Calculated properties

formula; system; theory; remark; O 1s core-level binding energy shift relative to the O average in the defect-free film [eV]
amorphous InGaZnO4 of low density (5.53 g/cm³); "O atom (of a hydroxyl; neighbours Ga at 1.93 Å (which has 4 O), Zn at 2.03 Å (5 O); H at 0.968 Å; 0.97 Å from the defect) at interstitial H (charge -1; as a hydroxyl; nearest metals Ga at 2.4 Å, Zn at 2.5 Å, In at 3.1 Å, Ga at 3.4 Å and Zn at 3.6 Å)"; HSE06 ΔSCF on r²SCAN geometries; "a learned potential made the glass; metals trap two of the electrons, and in HSE06 such forms are almost never as stable as charge +1; includes a lasting rearrangement of the glass; without the cell's charged background, about 0.2 eV higher per unit of positive charge"; 2.13